Simulation summary

Q: What does r²SCAN+rVV10 give for Ga2Sb2Te5 in P-3m1?
A: The magnetic moment is 0.00 μ_B/atom.

Task: estimate the DFT-r2SCAN result for Ta6CN in P-31c.
Answer: magnetic moment 0.00 μ_B/atom

Task: estimate the r²SCAN+rVV10 result for KPt2S3 in R-3m.
Answer: magnetic moment 0.00 μ_B/atom

Q: What does DFT-r2SCAN give for TiV3N4 in Pm-3m?
A: The magnetic moment is 0.00 μ_B/atom.

Q: What does DFT-r2SCAN give for LaTe3 (lanthanum tritelluride) in Cmcm?
A: The magnetic moment is 0.00 μ_B/atom.

Q: What does DFT-r2SCAN give for TaCoCa2O6 in P2_1/m?
A: The magnetic moment is 0.00 μ_B/atom.

Task: estimate the DFT-r2SCAN result for Cu2Se3 in Pmma.
Answer: magnetic moment 0.00 μ_B/atom

Task: estimate the DFT-r2SCAN result for Al3NdBaO7 in Cmm2 (remark: 4f moments left out).
Answer: magnetic moment 0.00 μ_B/atom